First-principles data

amorphous HfO₂ with 6.7×10¹⁴ OH/cm², ZrCl4 adsorbed on a full inhibitor layer of aniline (bound by aniline + OH* → C6H6N* + H2O; 4.2 per nm²), less one molecule per cell,, 1.19 nm² cell
functional: transition-state theory on optB88-vdW//r2SCAN+rVV10
remark: not checked against measurements; one patch of a glass that a learned potential made; with estimated vibrations
Arrhenius E_a for molecular desorption at 250 °C: 1.64 eV
log10(k_des/s⁻¹) for molecular desorption at 150 °C: -1.4
log10(k_des/s⁻¹) for molecular desorption at 250 °C: 2.4
log10(k_des/s⁻¹) for molecular desorption at 350 °C: 4.9